Computed values

When one impact of a neutral 25 eV Br atom on surface-fluorinated monoclinic HfO₂(1̄11) (F areal density 18.3 nm⁻²) (incident along the surface normal, on a trajectory passing 1.14 Å from the F atom 1.0 Å above the top and 1.30 Å from the Hf atom 0.5 Å below the top, substrate at 0 K) is calculated with r2SCAN+rVV10 on r2SCAN geometries (remark: not checked against measurements; one trajectory, not a mean; too near zero to tell its sign), the net impact-induced energy change after slab relaxation, counting departed species at rest and taking the unimpacted slab plus free projectile as zero is 0.02 eV.
We ran HSE06-D3(BJ)//r2SCAN+rVV10 on the reaction SiCl2(g) + H* → SiHCl2* (insertion in a surface bond) at a surface Si atom on H:3C-SiC(001) (2×1 reconstruction) (1.52 nm² supercell) (remark: not checked against measurements) and found that its reactant adsorption energy (negative if bound) is -0.67 eV and its E_rxn (product vs. separated reactants) is -1.91 eV.
When Ru incorporated on the Ti sublattice (Ru_Ti) in rutile titanium(IV) oxide (charge 0, spin 1, about D2h symmetry, nucleus: O with 3 Ti at 1.95 to 1.98 Å, 4.08 Å from the atom with the most spin, mean of 8 alike) is calculated with r2SCAN on HSE06 geometries (remark: in a test radical the isotropic part was over 25% off the all-electron value), the ¹⁷O hyperfine coupling (A_xx + A_yy + A_zz)/3 is -0.37 MHz and the axial component of the ¹⁷O hyperfine tensor, (A∥ − A_iso)/2 is -0.34 MHz.
We ran HSE06 on r2SCAN+rVV10 geometries on polar orthorhombic (Pca21) HfO₂ with Sr on 6.25% of the cation sites and Mo on 6.25% of the cation sites (zero external stress, single Hf₂₈Sr₂Mo₂O₆₄ SQS cell, concerted ferroelectric switching by O migration across the cation layers via Pbcm) (remark: not checked against measurements) and found that its ferroelectric switching energy barrier is 164.0 meV per formula unit.